## adsorbate-free Ir (111) facet, surface Ir atom (bonded to 9 Ir, and to O of the adsorbate; level with the adsorbate-free surface's top heavy atom) beside intact adsorbed MoOCl4, adsorption density 0.98 nm⁻²
r2SCAN on r2SCAN+rVV10 geometries results
remark: partly dissociated, with a bond stretched by over 18%; at best metastable, as a reacted form is lower
Bader charge on Ir in the ground state: 0.15 e
final-state Bader charge of Ir, including the core-hole charge: -0.01 e